Crystal	Space group	Case	Functional	Remark	Result
Sr6SnO8	No. 225	-	r²SCAN	without LO-TO splitting	top optical phonon 505 cm-1
CdZn3Se4	No. 38	-	r2SCAN+rVV10 and r2SCAN	signs depend on the cell's orientation	piezoelectric strain coefficient (d15) -3.3 pC/N; piezoelectric strain coefficient (d24) 2.8 pC/N; piezoelectric strain coefficient (d31) -1.0 pC/N; piezoelectric strain coefficient (d32) 1.4 pC/N; piezoelectric strain coefficient (d33) -0.6 pC/N
InSnTe	No. 166	n-type carriers	HSE06+SOC	-	highest power factor over relaxation time (300 K) 8.6 ×10¹⁰ W/(m K² s); highest power factor over relaxation time (600 K) 25 ×10¹⁰ W/(m K² s); highest power factor over relaxation time (900 K) 43 ×10¹⁰ W/(m K² s)
Mg4Te3S	No. 31	-	r2SCAN+rVV10	-	rms displacement at 298 K (S, a) 0.117 Å; rms displacement at 298 K (S, b) 0.118 Å; rms displacement at 298 K (S, c) 0.119 Å
YAlSe3	No. 6	at 600 K	r2SCAN+rVV10	-	cubic forces at classical thermal displacements percent of harmonic 25; four phonon percent of heat carrying phonons scattering 29; tunnelling percent of conductivity 20
Zn3InAlO6	R3m	-	r²SCAN	-	volume 11 Å³/atom
AlTaO4	No. 30	-	r²SCAN	-	switching barrier upper bound 86.5 meV/atom; polar well depth upper bound 86.5 meV/atom; non-polar reference's energy above the crystal 86.5 meV/atom
Sc2Te3	No. 71	at 600 K	r2SCAN+rVV10	-	frequency below which heat is carried in 100 nm grains (50%) 63 cm-1; frequency below which heat is carried in 100 nm grains (90%) 128 cm-1
Ru5Si3	No. 55	-	r²SCAN	without LO-TO splitting	top optical phonon 421 cm-1
SrSe2	No. 140	-	r2SCAN+rVV10 and r2SCAN	-	mean longitudinal polar phonon 22 meV
YN	P63/mmc	-	r²SCAN	-	rms displacement along one axis at 298 K (Y) 0.065 Å; rms displacement along one axis at 298 K (N) 0.077 Å
AgSn2(PO4)3	R-3c	holes	HSE06+SOC	The holes are so heavy that they may hop rather than move in bands, which the calculation assumes	Seebeck coefficient at 300 K (doping 1e+18 per cm³) 694 μV/K; Seebeck coefficient at 300 K (doping 1e+19 per cm³) 496 μV/K; Seebeck coefficient at 300 K (doping 1e+20 per cm³) 300 μV/K; Seebeck coefficient at 300 K (doping 1e+21 per cm³) 118 μV/K